Relaxed structures from a DFT study of Ge on S's site in Zn4SeS3 (P-43m)

They can include metastable forms and reference structures, such as a clean host or a free molecule. Learned potentials proposed many of the starting structures, and made any amorphous part.

A periodic cell (1 Ge, 17 S, 6 Se and 24 Zn atoms, charge -1, net moment 1 μB), relaxed in DD-RSH-CAM:
48
Lattice="-5.4591 -5.4591 5.4591 -5.4591 5.4591 5.4591 -5.4591 0 -10.9182" pbc="T T T"
Zn -6.85 -1.36 -9.504
S -8.209 -0.003 -8.166
Zn -9.518 -1.396 -6.829
Zn -6.955 1.508 -6.787
S -8.067 -2.713 -5.563
Se -5.484 0.005 -5.471
S -8.304 2.748 -5.369
Zn -9.426 -3.962 -4.157
Zn -6.851 -1.392 -4.055
Zn -9.563 1.341 -4.015
S -5.466 2.717 -2.77
Ge -10.9 -2.729 -2.736
S -5.459 -2.728 -2.711
S -8.173 -0.011 -2.7
S -2.729 -0.031 -2.735
S -10.915 2.743 -2.736
Zn -12.266 1.342 -1.456
Zn -6.872 -4.076 -1.408
Zn -4.064 -1.4 -1.385
Zn -6.857 1.411 -1.417
Zn -9.524 4.101 -1.424
Zn -9.422 -1.511 -1.303
Se -16.354 -0.007 -0.008
Se -10.874 -0.004 0
Se -5.469 0.006 -0.002
S -8.19 2.749 -0.021
S -8.077 -2.771 0.118
Zn -9.522 -4.094 1.384
Zn -12.313 -1.396 1.364
Zn -9.53 1.429 1.385
Zn -4.048 1.38 1.395
Zn -6.851 4.058 1.378
Zn -6.814 -1.373 1.463
S -13.626 -0.004 2.694
S -8.187 0.044 2.727
S -5.458 2.724 2.703
S -5.448 -2.74 2.763
Zn -9.562 -1.373 3.99
Zn -6.854 -4.095 4.064
Zn -6.841 1.421 4.075
S -8.297 -2.773 5.333
Se -10.91 0.007 5.451
Se -5.501 -0.019 5.463
S -8.184 2.746 5.471
Zn -6.963 -1.523 6.771
Zn -9.52 1.411 6.867
S -8.202 -0.01 8.15
Zn -9.525 -1.397 9.5

A periodic cell (1 Ge, 17 S, 6 Se and 24 Zn atoms, charge -2), relaxed in DD-RSH-CAM with forces of up to 0.15 eV/Å left:
48
Lattice="-5.4591 -5.4591 5.4591 -5.4591 5.4591 5.4591 -5.4591 0 -10.9182" pbc="T T T"
Zn -6.844 -1.378 -9.522
Zn -6.845 1.369 -6.876
Zn -9.537 -1.431 -6.803
S -8.147 -2.765 -5.496
Se -5.481 -0.084 -5.392
S -8.225 2.695 -5.432
Zn -9.53 -4.088 -4.053
Zn -12.296 -1.403 -4.058
Zn -6.921 -1.433 -4.018
Zn -9.534 1.381 -4.049
Ge -10.917 -2.748 -2.735
S -5.485 -2.729 -2.675
S -2.728 -0.021 -2.733
S -8.148 0.065 -2.7
S -10.915 2.733 -2.735
Zn -6.925 -4.07 -1.394
Zn -14.913 -1.434 -1.447
Zn -9.537 -1.404 -1.409
Zn -4.074 -1.388 -1.39
Zn -12.299 1.383 -1.423
Zn -6.827 1.439 -1.409
Zn -9.529 4.082 -1.406
Se -5.457 0.016 0.012
Se -10.892 0.061 0.042
S -8.18 2.744 0.002
S -8.149 -2.719 0.067
Zn -12.296 -1.43 1.334
Zn -9.518 -4.089 1.361
Zn -6.85 -1.384 1.432
Zn -3.991 1.389 1.385
Zn -9.539 1.455 1.423
Zn -6.844 4.071 1.383
S -10.89 -2.731 2.694
S -13.588 -0.082 2.717
S -2.787 -0.084 2.73
S -8.188 0.045 2.727
S -5.429 2.731 2.665
S -5.487 -2.73 2.757
Zn -9.529 -1.385 4.02
Zn -6.835 1.456 4.028
Zn -6.859 -4.087 4.09
S -8.227 -2.717 5.384
Se -10.918 0.017 5.44
Se -5.482 0.059 5.404
S -8.195 2.745 5.447
Se -5.435 5.376 5.384
Zn -9.547 1.44 6.861
S -8.228 0.062 8.15

A periodic cell (1 Ge, 17 S, 6 Se and 24 Zn atoms, charge -1, net moment 1 μB), relaxed in DD-RSH-CAM:
48
Lattice="-5.4591 -5.4591 5.4591 -5.4591 5.4591 5.4591 -5.4591 0 -10.9182" pbc="T T T"
Zn -6.848 -1.37 -9.503
Zn -6.976 1.511 -6.862
Zn -9.514 -1.409 -6.818
S -8.076 -2.728 -5.55
Se -5.492 0.039 -5.502
S -8.283 2.737 -5.397
Zn -9.449 -4.014 -4.174
Zn -6.859 -1.375 -4.072
Zn -9.549 1.343 -4.023
Ge -10.821 -2.732 -2.736
S -5.472 -2.706 -2.716
S -8.161 0.009 -2.701
S -2.736 -0.033 -2.742
S -10.907 2.736 -2.74
Zn -12.263 1.349 -1.453
Zn -6.885 -4.061 -1.414
Zn -4.065 -1.401 -1.386
Zn -6.854 1.429 -1.415
Zn -9.526 4.108 -1.429
Zn -9.444 -1.454 -1.297
Se -10.879 0.027 0.028
Se -5.482 -0.003 -0.006
S -8.197 2.758 -0.02
S -8.096 -2.753 0.102
Zn -9.521 -4.087 1.374
Zn -12.309 -1.403 1.36
Zn -9.523 1.45 1.409
Zn -4.06 1.375 1.38
Zn -6.848 4.055 1.383
Zn -6.825 -1.381 1.463
S -10.916 -2.737 2.687
S -13.617 -0.011 2.691
S -8.182 0.043 2.736
S -2.77 -0.013 2.734
S -5.459 2.708 2.705
S -5.448 -2.735 2.766
Zn -9.553 -1.376 3.997
Zn -4.067 4.048 4.034
Zn -6.863 -4.09 4.051
Zn -6.832 1.403 4.093
S -8.281 -2.768 5.354
Se -10.913 0.007 5.447
Se -5.458 5.433 5.42
Se -5.502 -0.052 5.495
S -8.183 2.742 5.471
Zn -6.983 -1.538 6.836
Zn -9.526 1.415 6.864
S -8.212 -0.003 8.161

A periodic cell (1 Ge, 17 S, 6 Se and 24 Zn atoms, charge +2, net moment 2 μB), relaxed in DD-RSH-CAM:
48
Lattice="-5.4591 -5.4591 5.4591 -5.4591 5.4591 5.4591 -5.4591 0 -10.9182" pbc="T T T"
Zn -7.106 1.211 -6.718
S -8.027 -2.651 -5.553
Se -5.405 0.057 -5.507
Se -10.946 -0.009 -5.415
S -8.226 2.769 -5.449
Se -11.011 -5.203 -5.197
Zn -8.897 -4.243 -4.244
Zn -6.729 -1.37 -4.066
Zn -9.541 1.412 -4.053
Ge -11.163 -3.33 -3.345
S -8.116 0.037 -2.808
S -10.876 2.784 -2.765
S -13.689 0.046 -2.667
S -2.728 -0.022 -2.708
Zn -12.21 1.418 -1.49
Zn -4.06 -1.386 -1.362
Zn -15.006 -1.345 -1.353
Zn -6.818 1.437 -1.399
Zn -9.487 4.058 -1.4
Zn -9.118 -1.119 -1.146
Se -10.906 -0.03 -0.051
S -8.122 -2.773 0.013
Se -5.487 -0.001 0.017
S -8.183 2.726 -0.01
Zn -9.473 -4.07 1.418
Zn -12.213 -1.494 1.377
Zn -6.838 -1.399 1.446
Zn -9.501 1.399 1.391
Zn -4.182 1.44 1.448
Zn -6.876 4.061 1.402
Zn -1.479 -1.414 1.477
S -10.866 -2.764 2.717
S -8.181 0.013 2.73
S -2.89 -0.045 2.742
S -10.869 2.734 2.723
S -5.5 -2.762 2.766
S -13.463 -0.097 2.783
S -5.498 2.804 2.826
Zn -6.96 -4.015 4.043
Zn -9.568 -1.34 4.011
Zn -4.158 -1.463 4.108
Zn -12.207 1.411 4.076
Zn -6.886 1.408 4.086
S -8.335 -2.741 5.432
Se -10.899 -0.007 5.502
S -8.189 2.744 5.492
Zn -7.14 -1.25 6.694
Zn -9.546 1.436 6.871

A periodic cell (1 Ge, 17 S, 6 Se and 24 Zn atoms, charge +1, net moment 3 μB), relaxed in DD-RSH-CAM:
48
Lattice="-5.4591 -5.4591 5.4591 -5.4591 5.4591 5.4591 -5.4591 0 -10.9182" pbc="T T T"
Zn -7.041 1.233 -6.705
S -8.147 -2.703 -5.484
Se -10.898 0.008 -5.468
Se -5.417 -0.003 -5.468
S -8.226 2.753 -5.445
Zn -9.331 -4.226 -4.224
Zn -6.813 -1.405 -4.057
Zn -9.538 1.407 -4.04
S -8.141 0.029 -2.766
Ge -10.916 -2.725 -2.735
S -2.728 -0.012 -2.734
S -10.917 2.742 -2.734
Zn -6.815 -4.062 -1.404
Zn -4.053 -1.398 -1.397
Zn -12.296 1.407 -1.429
Zn -6.827 1.418 -1.391
Zn -9.501 4.041 -1.41
Zn -9.319 -1.238 -1.245
S -8.141 -2.755 0.018
Se -10.936 0.009 -0.001
Se -5.462 -0.012 -0.01
Se -0.039 -0.003 0
S -8.183 2.722 -0.008
Zn -9.497 -4.061 1.409
Zn -12.287 -1.432 1.396
Zn -6.841 -1.382 1.417
Zn -9.503 1.405 1.398
Zn -4.1 1.396 1.394
Zn -6.863 4.06 1.389
S -10.9 -2.74 2.717
S -5.476 -2.74 2.733
S -13.6 -0.029 2.743
S -8.188 0.002 2.727
S -2.773 -0.029 2.707
S -10.897 2.726 2.725
S -5.475 2.726 2.725
Zn -6.877 -4.062 4.042
Zn -9.537 -1.384 4.035
Zn -4.102 4.054 4.049
Zn -4.088 -1.432 4.052
Zn -6.872 1.406 4.054
S -8.232 -2.754 5.432
Se -10.913 -0.01 5.461
S -8.194 2.722 5.459
Zn -7.056 -1.238 6.696
Zn -9.549 1.418 6.843
Zn -6.873 4.04 6.859
S -8.234 0.028 8.215

A periodic cell (18 S, 6 Se and 24 Zn atoms), relaxed in DD-RSH-CAM with forces of up to 0.13 eV/Å left:
48
Lattice="-5.4591 -5.4591 5.4591 -5.4591 5.4591 5.4591 -5.4591 0 -10.9182" pbc="T T T"
Zn -6.907 1.42 -6.881
S -8.231 -2.706 -5.483
Se -5.504 0.024 -5.487
S -8.235 2.753 -5.481
Zn -9.565 -4.034 -4.084
Zn -6.903 -1.373 -4.083
Zn -9.57 1.421 -4.086
S -10.968 -2.709 -2.752
S -5.501 -2.707 -2.759
S -8.235 0.026 -2.755
S -2.763 0.024 -2.759
S -10.962 2.755 -2.754
Zn -6.896 -4.04 -1.426
Zn -9.565 -1.376 -1.425
Zn -4.098 -1.374 -1.433
Zn -12.362 1.424 -1.425
Zn -6.899 1.423 -1.428
Zn -9.562 4.085 -1.425
S -8.232 -2.709 -0.031
Se -10.964 0.025 -0.028
Se -5.496 0.023 -0.031
S -8.229 2.752 -0.03
Zn -9.558 -4.04 1.37
Zn -12.363 -1.373 1.372
Zn -6.898 -1.375 1.365
Zn -1.443 -1.375 1.373
Zn -9.56 1.424 1.37
Zn -4.1 1.424 1.369
Zn -6.896 4.086 1.366
S -10.96 -2.707 2.696
S -5.497 -2.702 2.698
S -13.694 0.026 2.702
S -8.226 0.024 2.696
S -2.775 0.021 2.701
S -5.501 2.754 2.7
Zn -6.894 -4.033 4.031
Zn -9.561 -1.377 4.02
Zn -4.104 -1.376 4.036
Zn -6.899 1.426 4.029
Se -5.503 -5.436 5.435
S -8.229 -2.706 5.427
Se -10.951 0.022 5.431
Se -5.508 0.023 5.428
S -8.229 2.756 5.429
Zn -6.91 -1.381 6.847
Zn -9.556 1.426 6.83
S -8.232 0.02 8.163
Zn -9.564 -1.376 9.495

A periodic cell (1 Ge, 17 S, 6 Se and 24 Zn atoms, charge +4), relaxed in HSE06 with forces of up to 0.12 eV/Å left:
48
Lattice="-5.4591 -5.4591 5.4591 -5.4591 5.4591 5.4591 -5.4591 0 -10.9182" pbc="T T T"
Se -5.461 -0.008 -10.806
S -8.222 -0.075 -8.134
Zn -9.494 -1.485 -6.765
Zn -9.562 4.037 -6.786
Zn -7.131 1.067 -6.52
Se -5.354 -0.034 -5.464
S -8.083 -2.773 -5.44
S -8.242 2.686 -5.407
Se -10.98 -0.155 -5.275
Zn -9.085 -4.428 -4.277
Zn -6.716 -1.452 -4.035
Zn -9.512 1.363 -3.939
Zn -12.265 3.998 -3.936
Ge -12.026 -1.814 -3.605
S -5.463 2.56 -2.754
S -13.58 -0.108 -2.742
S -8.116 -0.073 -2.748
S -10.859 2.697 -2.663
S -2.667 -0.042 -2.644
Zn -4.02 -1.442 -1.36
Zn -12.202 1.36 -1.383
Zn -9.438 3.979 -1.357
Zn -6.829 1.312 -1.334
Zn -9.109 -1.189 -1.063
Se -10.894 -0.109 0.032
S -8.132 2.656 0.045
S -8.065 -2.818 0.091
Se -5.399 -0.05 0.054
Zn -9.424 -4.152 1.439
Zn -12.274 -1.532 1.428
Zn -9.502 1.371 1.415
Zn -6.783 -1.421 1.467
Zn -4.075 1.352 1.475
Zn -6.876 3.982 1.475
S -13.506 -0.098 2.82
S -8.159 -0.053 2.821
S -10.835 2.689 2.762
S -5.423 2.702 2.788
S -5.486 -2.735 2.876
Zn -9.737 -1.43 3.846
Zn -6.788 1.455 4.044
Zn -6.854 -4.101 4.146
Zn -12.216 1.401 4.066
Se -10.858 -0.062 5.539
S -8.118 -2.678 5.626
Zn -8.196 -0.198 5.618
S -8.145 2.657 5.552
Zn -9.652 1.557 6.96

A periodic cell (1 Ge, 17 S, 6 Se and 24 Zn atoms, charge +4), relaxed in DD-RSH-CAM with forces of up to 0.14 eV/Å left:
48
Lattice="-5.4591 -5.4591 5.4591 -5.4591 5.4591 5.4591 -5.4591 0 -10.9182" pbc="T T T"
Se -5.463 0.009 -10.79
S -8.222 -0.07 -8.13
Zn -9.572 4.053 -6.784
Zn -9.498 -1.456 -6.74
Zn -7.097 1.114 -6.559
Se -5.341 -0.019 -5.484
S -8.083 -2.765 -5.441
S -8.256 2.688 -5.418
Se -11.009 -0.183 -5.224
Zn -9.097 -4.4 -4.246
Zn -6.699 -1.445 -4.052
Zn -9.523 1.357 -3.95
Zn -12.273 4.004 -3.94
Ge -12.005 -1.843 -3.557
S -8.125 -0.089 -2.769
S -5.475 2.532 -2.775
S -13.558 -0.142 -2.748
S -10.864 2.697 -2.669
S -2.651 -0.036 -2.645
Zn -3.997 -1.44 -1.36
Zn -12.212 1.361 -1.389
Zn -9.431 3.974 -1.364
Zn -6.843 1.292 -1.345
Zn -9.142 -1.232 -1.104
Se -10.902 -0.121 0.015
Se -5.393 -0.047 0.043
S -8.123 2.656 0.04
S -8.048 -2.82 0.077
Zn -9.403 -4.158 1.426
Zn -12.288 -1.539 1.415
Zn -9.492 1.354 1.397
Zn -6.795 -1.399 1.458
Zn -4.08 1.352 1.481
Zn -6.863 3.974 1.479
S -13.491 -0.096 2.826
S -8.165 -0.047 2.828
S -10.808 2.693 2.751
S -5.426 2.694 2.803
S -5.512 -2.701 2.905
Zn -9.775 -1.404 3.78
Zn -12.186 1.404 4.06
Zn -6.786 1.422 4.065
Zn -6.864 -4.09 4.168
Se -10.825 -0.067 5.545
S -8.14 2.642 5.553
S -8.091 -2.679 5.688
Zn -8.224 -0.247 5.691
Zn -9.697 1.634 6.939

A periodic cell (1 Ge, 17 S, 6 Se and 24 Zn atoms, charge +3, atomic moments summing to 0.5 μB), relaxed in r2SCAN with forces of up to 0.12 eV/Å left:
48
Lattice="-5.4591 -5.4591 5.4591 -5.4591 5.4591 5.4591 -5.4591 0 -10.9182" pbc="T T T"
Zn -6.885 -1.38 -9.471
Zn -9.495 -1.405 -6.876
Zn -7.115 1.385 -6.658
Se -5.461 0.076 -5.513
S -8.154 -2.7 -5.446
S -8.388 2.698 -5.28
Zn -9.184 -4.372 -4.343
Zn -6.754 -1.383 -4.084
Zn -9.649 1.324 -3.908
S -8.092 0.035 -2.769
S -2.728 -0.035 -2.762
S -5.446 2.702 -2.757
S -10.961 2.748 -2.689
S -13.495 -0.256 -2.582
Ge -11.593 -1.726 -2.061
Zn -4.04 -1.412 -1.424
Zn -6.782 1.423 -1.382
Zn -12.289 1.482 -1.37
Zn -9.55 4.064 -1.386
Zn -8.961 -1.113 -1.09
S -8.196 2.714 -0.052
Se -10.971 -0.168 -0.042
Se -5.439 -0.039 -0.014
Se -0.055 0.025 0.024
S -8.09 -2.8 0.059
Zn -9.512 -4.089 1.413
Zn -6.774 -1.419 1.438
Zn -4.112 1.38 1.407
Zn -6.892 4.038 1.372
Zn -12.4 -1.522 1.501
Zn -9.364 1.458 1.468
S -8.16 -0.047 2.716
S -2.749 0.041 2.745
S -10.882 2.692 2.681
S -5.49 2.724 2.699
S -5.409 -2.76 2.765
S -13.613 -0.015 2.782
Zn -6.873 -4.097 3.985
Zn -9.551 -1.419 3.98
Zn -12.236 1.392 4.048
Zn -6.855 1.411 4.012
Zn -4.21 3.952 4.149
S -8.276 -2.826 5.356
Se -5.441 0.01 5.419
S -8.136 2.746 5.447
Se -10.894 -0.053 5.454
Zn -7.275 -1.102 6.304
Zn -9.658 1.577 6.657

A periodic cell (1 Ge, 17 S, 6 Se and 24 Zn atoms, charge +3, atomic moments summing to 0.5 μB), relaxed in r2SCAN:
48
Lattice="-5.4591 -5.4591 5.4591 -5.4591 5.4591 5.4591 -5.4591 0 -10.9182" pbc="T T T"
Se -5.545 0.041 -10.757
Zn -9.481 4.001 -6.883
Zn -7.094 1.197 -6.816
S -8.097 -2.687 -5.487
Se -10.909 0.044 -5.459
Se -5.439 0.056 -5.527
S -8.187 2.724 -5.477
Zn -9.01 -4.346 -4.338
Zn -6.76 -1.364 -4.063
Zn -9.512 1.424 -4.036
Ge -11.584 -3.408 -3.714
S -8.113 0.04 -2.78
S -5.438 -2.715 -2.734
S -2.767 -0.023 -2.72
S -10.889 2.748 -2.741
S -5.417 2.692 -2.73
S -13.753 0.129 -2.621
Zn -4.084 -1.392 -1.369
Zn -12.219 1.444 -1.42
Zn -6.844 1.44 -1.365
Zn -9.52 4.052 -1.391
Zn -9.125 -1.089 -1.122
S -8.134 -2.771 0
Se -10.916 -0.033 -0.021
Se -5.469 0.019 0.014
S -8.201 2.74 -0.001
Zn -9.498 -4.07 1.384
Zn -12.251 -1.482 1.389
Zn -6.842 -1.398 1.398
Zn -9.519 1.421 1.399
Zn -6.909 4.059 1.4
Zn -1.505 -1.497 1.497
Zn -4.201 1.331 1.546
S -8.152 0.022 2.714
S -5.547 -2.754 2.761
S -2.916 -0.167 2.784
S -13.544 -0.074 2.764
S -5.506 2.788 2.782
Zn -9.701 -1.183 3.844
Zn -6.898 -4.113 3.987
Zn -4.186 -1.543 4.141
Zn -12.239 1.405 4.05
Zn -6.888 1.448 4.068
Se -10.913 -0.023 5.507
S -8.225 2.725 5.478
S -8.02 -2.88 5.777
Zn -7.295 -0.833 6.559
Zn -9.603 1.476 6.86

A periodic cell (1 Ge, 17 S, 6 Se and 24 Zn atoms, charge +1, atomic moments summing to 0.6 μB), relaxed in r2SCAN:
48
Lattice="-5.4591 -5.4591 5.4591 -5.4591 5.4591 5.4591 -5.4591 0 -10.9182" pbc="T T T"
Zn -6.905 -1.37 -9.456
Zn -7.119 1.393 -6.793
Zn -9.615 4.148 -6.757
Se -5.438 0.084 -5.554
S -8.067 -2.696 -5.506
S -8.319 2.754 -5.391
Se -10.937 -5.267 -5.238
Zn -6.73 -1.374 -4.114
Zn -9.189 -3.981 -4.001
Zn -9.597 1.367 -4.025
S -8.091 0.024 -2.818
Ge -11.031 -2.753 -2.743
S -2.72 -0.011 -2.713
S -10.925 2.751 -2.719
Zn -9.157 -1.457 -1.448
Zn -4.051 -1.419 -1.407
Zn -12.28 1.369 -1.445
Zn -6.823 1.418 -1.412
Zn -9.493 4.077 -1.427
Se -10.862 -0.183 -0.193
S -8.068 -2.785 0.034
Se -5.467 -0.012 -0.013
S -8.184 2.721 -0.031
Zn -12.269 -1.466 1.345
Zn -9.491 1.329 1.311
Zn -9.485 -4.08 1.39
Zn -6.814 -1.386 1.438
Zn -4.151 1.416 1.434
Zn -6.873 4.045 1.41
S -10.89 -2.752 2.691
S -13.515 -0.051 2.727
S -8.197 -0.01 2.714
S -10.864 2.687 2.666
S -5.493 -2.746 2.782
S -2.857 -0.026 2.762
S -5.499 2.76 2.813
Zn -9.563 -1.383 4.02
Zn -6.907 -4.05 4.102
Zn -4.121 -1.438 4.12
Zn -12.218 1.375 4.053
Zn -6.901 1.388 4.091
S -8.312 -2.747 5.435
Se -5.538 -0.062 5.528
Se -10.9 -0.021 5.488
S -8.191 2.748 5.493
Zn -7.137 -1.365 6.834
Zn -9.566 1.447 6.869
S -8.299 0.048 8.247

A periodic cell (1 Ge, 17 S, 6 Se and 24 Zn atoms, charge -1, atomic moments summing to 0.6 μB), relaxed in r2SCAN:
48
Lattice="-5.4591 -5.4591 5.4591 -5.4591 5.4591 5.4591 -5.4591 0 -10.9182" pbc="T T T"
Zn -6.931 1.327 -6.993
Zn -9.564 -1.457 -6.792
Se -5.47 -0.013 -5.483
S -8.2 2.691 -5.487
Se -10.903 5.434 -5.455
S -8.175 -2.765 -5.439
Zn -6.86 -1.402 -4.072
Zn -9.525 1.4 -4.071
Zn -9.449 -4.152 -3.941
Zn -12.394 -1.345 -3.936
S -8.089 0.102 -2.756
Ge -10.891 -2.734 -2.733
S -5.468 -2.721 -2.718
S -2.732 -0.001 -2.734
S -10.917 2.724 -2.736
Zn -9.448 -1.32 -1.516
Zn -6.869 -4.069 -1.402
Zn -4.064 -1.382 -1.408
Zn -12.303 1.412 -1.386
Zn -6.806 1.459 -1.393
Zn -9.522 4.051 -1.403
S -8.171 -2.711 -0.013
Se -10.882 0.017 -0.004
Se -5.466 -0.003 0.005
S -8.182 2.734 0.016
Zn -9.501 -4.074 1.346
Zn -12.27 -1.461 1.328
Zn -6.878 -1.402 1.408
Zn -9.535 1.414 1.41
Zn -4.043 1.39 1.391
Zn -6.857 4.063 1.408
S -10.857 -2.73 2.699
S -13.543 -0.121 2.741
S -2.832 -0.115 2.713
S -8.181 0.027 2.729
S -5.449 2.724 2.712
S -5.516 -2.727 2.759
Zn -9.501 -1.391 4.046
Zn -6.868 -4.075 4.105
Zn -6.842 1.414 4.061
Zn -4.062 4.046 4.063
S -8.205 2.732 5.445
S -8.203 -2.709 5.459
Se -10.914 -0.006 5.459
Se -5.499 0.003 5.473
Zn -9.569 1.451 6.863
Zn -6.855 4.05 6.852
S -8.274 0.096 8.223
